Sr3SiS (P3m1) by LDA (remark: doubtful: it includes the strain energy of another functional's geometry) => formation energy -0.80 eV per atom
HfSnS2Se2, sheet by r2SCAN => formation energy -1.01 eV per atom
Pb2HfTiO6 (P4mm) by revPBE (remark: doubtful: it includes the strain energy of another functional's geometry) => formation energy -2.25 eV per atom
Ta2S5 (Cmmm) by PBE => formation energy -0.64 eV per atom
ZrHfN (Pmn2_1) by RPBE (remark: doubtful: it includes the strain energy of another functional's geometry) => formation energy -1.13 eV per atom
Ag2NiSn (Pm) by PBE => formation energy 0.03 eV per atom
YLuTa2O8 (P2) by MACE-MPA-0 (machine-learned potential) => formation energy -3.45 eV per atom
Sn3C2Ge (Pm) by PBE => formation energy 0.72 eV per atom
CsRbH2 (R-3m) by PBE => formation energy -0.16 eV per atom
NaLaZr2O6 (P4/mmm) by PBE => formation energy -3.14 eV per atom
TiVZn6 (P4/mmm) by PBE => formation energy -0.12 eV per atom
Ga4PAs3 (R3m) by LAK (remark: doubtful: it includes the strain energy of another functional's geometry) => formation energy -0.49 eV per atom
Nb4CoP (P4/mcc) by PBE => formation energy -0.44 eV per atom
Rb3AuO2 (R-3c) by SevenNet-0 (machine-learned potential) => formation energy -0.99 eV per atom
CSi7 (R3m) by PET-OMat-S (machine-learned potential) => formation energy 0.21 eV per atom
Sb2AlAs3 (I-4m2) by PET-OMAD-S (machine-learned potential) => formation energy 0.16 eV per atom